Calculated properties

## stack of HfO2 on GaN(0001), interface 1, the Ga face, (0001), of GaN against HfO2
HSE06 results
remark: one small model of the interface; this method missed its lab check
valence-band offset between GaN and amorphous HfO₂, positive when the GaN VBM is higher: 1.05 eV
conduction band offset, E_C(a-HfO₂) − E_C(GaN): 1.30 eV

## ZrSe₂(1L)/Ga₂Se₃(1L) stack (polar Ga₂Se₃, α-In₂Se₃ prototype), 1×1 on 1×1 cells, the polar layer strained to fit, the polar layer's dipole towards ZrSe2, which lies on its fourfold side
r2SCAN+rVV10 results
remark: not checked against measurements; rough, as the gap is nearly or fully closed
VBM energy difference ΔE_VBM (ZrSe₂ minus polar layer): -0.798 eV
E_v of ZrSe₂ (vacuum level below the polar layer set to zero): -7.200 eV
conduction band offset of ZrSe₂ relative to the polar layer: -1.480 eV
E_C of ZrSe₂ relative to E_vac on the polar-layer side of the stack: -6.371 eV

## monolayer H-MoTe2 on a polar monolayer of α-In2Se3-type Ga2S3, 1×1 on 1×1 cells, the polar layer strained to fit, the polar layer's dipole towards H-MoTe2, which lies on its fourfold side
HSE06 on r2SCAN+rVV10 geometries results
remark: not checked against measurements
valence band offset (H-MoTe2's edge minus the polar layer's): 0.510 eV
valence band edge of H-MoTe2 relative to the vacuum below the polar layer: -6.884 eV
conduction band edge of H-MoTe2 relative to the vacuum below the polar layer: -5.357 eV

## stack of Al2O3 on Ga-terminated GaSb(001), interface 1, the upper cation-terminated (001) face of GaSb against Al2O3
HISS results
remark: one small model of the interface; the same calculation in HSE06 missed its lab check
valence-band offset between GaSb and amorphous Al₂O₃, positive when the GaSb VBM is higher: 3.63 eV
conduction band offset, E_C(a-Al₂O₃) − E_C(GaSb): 2.00 eV

## amorphous ZrO₂/amorphous SiO₂ heterostructure, interface 2
HSE06 results
remark: one small model of the interface; this method missed its lab check
height of the valence band edge of amorphous ZrO₂ above that of amorphous SiO₂: 0.46 eV
conduction-band discontinuity ΔE_c, amorphous SiO₂ minus amorphous ZrO₂: 1.95 eV

## a stack of amorphous ZrO2 on amorphous Al2O3, interface 1
r2SCAN results
remark: one small model of the interface; the same calculation in HSE06 missed its lab check
height of the valence band edge of amorphous ZrO₂ above that of amorphous Al₂O₃: -0.04 eV
conduction-band discontinuity ΔE_c, amorphous Al₂O₃ minus amorphous ZrO₂: 0.41 eV

## stack of monoclinic HfO2(001) on amorphous SiO2, interface 1
r2SCAN results
remark: one small model of the interface; the same calculation in HSE06 missed its lab check
valence band offset (VBM of monoclinic HfO2 less that of amorphous SiO2): 0.45 eV
conduction band offset (CBM of amorphous SiO2 less that of monoclinic HfO2): 1.33 eV

## a stack of nitrided SiO2 on 4H-SiC(11-20), interface 2
r2SCAN results
remark: one small model of the interface; the same calculation in HSE06 missed its lab check
valence band offset (VBM of 4H-SiC less that of amorphous SiO2): 2.16 eV
conduction band offset (CBM of amorphous SiO2 less that of 4H-SiC): 1.60 eV

## a stack of HfO2 on In-terminated InP(001), interface 1, the upper cation-terminated (001) face of InP against HfO2
HISS results
remark: one small model of the interface; the same calculation in HSE06 missed its lab check
valence-band offset between InP and amorphous HfO₂, positive when the InP VBM is higher: 2.18 eV
conduction band offset, E_C(a-HfO₂) − E_C(InP): 2.48 eV

## single-layer SnS₂ stacked on polar single-layer CuInP₂Se₆, √3×√3 on 1×1 cells, rotated by 30°, the polar layer strained to fit, the polar layer's dipole towards SnS2, which lies on its side with the Cu
optB86b-vdW results
remark: not checked against measurements
VBM energy difference ΔE_VBM (SnS₂ minus polar layer): -1.235 eV
E_v of SnS₂ (vacuum level below the polar layer set to zero): -6.967 eV
E_C of SnS₂ relative to E_vac on the polar-layer side of the stack: -5.395 eV

## SiO₂ deposited on Si(111), interface 1
TASK results
remark: one small model of the interface; the same calculation in HSE06 missed its lab check
valence-band offset between Si and amorphous SiO₂, positive when the Si VBM is higher: 3.27 eV
conduction band minimum of amorphous SiO₂ relative to the Si conduction band minimum: 4.23 eV

## stack of amorphous SiO2 on rutile SnO2(101), interface 1
HSE06 results
remark: one small model of the interface; this method missed its lab check
valence band offset (VBM of rutile SnO2 less that of amorphous SiO2): -0.14 eV
conduction band offset (CBM of amorphous SiO2 less that of rutile SnO2): 4.75 eV

## ZrO₂ on Si(001) with a SiO₂ interlayer, interface 1, the upper (001) face of Si against SiO2
r2SCAN results
remark: one small model of the interface; the same calculation in HSE06 missed its lab check
valence-band offset between Si and amorphous SiO₂, positive when the Si VBM is higher: 3.37 eV
conduction band minimum of amorphous SiO₂ relative to the Si conduction band minimum: 2.23 eV

## a stack of SiO2 on the polar faces of Al0.25Ga0.75N, interface 2, the N face, (000-1), of Al0.25Ga0.75N against SiO2
HSE06 results
remark: one small model of the interface; this method missed its lab check
valence-band offset between Al₀.₂₅Ga₀.₇₅N and amorphous SiO₂, positive when the Al₀.₂₅Ga₀.₇₅N VBM is higher: 0.87 eV
conduction band offset, E_C(a-SiO₂) − E_C(Al₀.₂₅Ga₀.₇₅N): 2.89 eV

## stack of Al-doped HfO2/SiO2 on Si(001), interface 2, the first interface of SiO2 with HfO2
r2SCAN results
remark: one small model of the interface; the same calculation in HSE06 missed its lab check
height of the valence band edge of amorphous SiO₂ above that of amorphous HfO₂: -0.30 eV
conduction-band discontinuity ΔE_c, amorphous HfO₂ minus amorphous SiO₂: -1.62 eV

## Si₃N₄ deposited on Si(111), interface 1
HISS results
remark: one small model of the interface; the same calculation in HSE06 missed its lab check
valence-band offset between Si and amorphous Si₃N₄, positive when the Si VBM is higher: 1.78 eV
conduction band minimum of amorphous Si₃N₄ relative to the Si conduction band minimum: 2.09 eV

## Al₀.₂₅Ga₀.₇₅As coherently strained to GaAs(001), interface 1
HISS results
remark: the alloy is an ordered stand-in; the same calculation in HSE06 missed its lab check
valence band offset (VBM of GaAs less that of Al0.25Ga0.75As): 0.15 eV

## monolayer H-WTe2 on a polar monolayer of α-In2Se3, 2×2 on √3×√3 cells, rotated by 30°, the polar layer strained to fit, the polar layer's dipole towards H-WTe2, which lies on its fourfold side
rev-vdW-DF2 with spin-orbit coupling results
remark: not checked against measurements
valence band offset (H-WTe2's edge minus the polar layer's): 0.546 eV
valence band edge of H-WTe2 relative to the vacuum below the polar layer: -5.919 eV

## PtS₂(1L)/Ga₂S₃(1L) stack (polar Ga₂S₃, α-In₂Se₃ prototype), 1×1 on 1×1 cells, the polar layer strained to fit, the polar layer's dipole towards PtS2, which lies on its fourfold side
rev-vdW-DF2 results
remark: not checked against measurements
VBM energy difference ΔE_VBM (PtS₂ minus polar layer): -0.750 eV
E_v of PtS₂ (vacuum level below the polar layer set to zero): -7.576 eV
E_C of PtS₂ relative to E_vac on the polar-layer side of the stack: -5.992 eV

## Al₀.₅Ga₀.₅N coherently strained to GaN(0001), interface 2, the N face, (000-1), of GaN against Al0.5Ga0.5N
r2SCAN results
remark: the alloy is an ordered stand-in; the same calculation in HSE06 missed its lab check
valence band offset (VBM of GaN less that of Al0.5Ga0.5N): 0.33 eV

## AlAs coherently strained to GaAs(001), interface 2
HISS results
remark: the same calculation in HSE06 missed its lab check
valence band offset (VBM of GaAs less that of AlAs): 0.56 eV

## GaSe(1L)/Ga₂Se₃(1L) stack (polar Ga₂Se₃, α-In₂Se₃ prototype), 1×1 on 1×1 cells, the polar layer strained to fit, the polar layer's dipole away from GaSe, which lies on its sixfold side
rev-vdW-DF2 results
remark: not checked against measurements
VBM energy difference ΔE_VBM (GaSe minus polar layer): 0.211 eV
E_v of GaSe (vacuum level below the polar layer set to zero): -4.818 eV
conduction band offset of GaSe relative to the polar layer: 1.231 eV
E_C of GaSe relative to E_vac on the polar-layer side of the stack: -2.781 eV

## single-layer MoS₂ stacked on polar single-layer CuInP₂Se₆, 2×2 on 1×1 cells, the polar layer strained to fit, the polar layer's dipole away from MoS2, which lies on its side without the Cu
r2SCAN+rVV10 results
remark: not checked against measurements
VBM energy difference ΔE_VBM (MoS₂ minus polar layer): -0.133 eV
E_v of MoS₂ (vacuum level below the polar layer set to zero): -5.647 eV
conduction band offset of MoS₂ relative to the polar layer: 0.075 eV
E_C of MoS₂ relative to E_vac on the polar-layer side of the stack: -3.931 eV

## single-layer WS₂ stacked on polar single-layer CuGaP₂Se₆, 2×2 on 1×1 cells, the polar layer strained to fit, the polar layer's dipole towards WS2, which lies on its side with the Cu
rev-vdW-DF2 results
remark: not checked against measurements
VBM energy difference ΔE_VBM (WS₂ minus polar layer): -0.282 eV
E_v of WS₂ (vacuum level below the polar layer set to zero): -6.175 eV
conduction band offset of WS₂ relative to the polar layer: 0.661 eV
E_C of WS₂ relative to E_vac on the polar-layer side of the stack: -4.282 eV